Compound & System & Method & Shortest bond from adsorbate Al to surface O [Å] & Shortest hydrogen bond (O-H···Br, from the surface's H to the acceptor) [Å] & Largest change in Al-Br bond length on adsorption [Å] \\
\hline
AlBr$_{3}$ adsorbed on the hydroxylated (0001) surface of α-Al$_{2}$O$_{3}$, with 15.3 bridging OH groups per nm² & coverage 0.73 per nm², intact & r2SCAN+rVV10 & 1.99 & 2.17 & 0.235 \\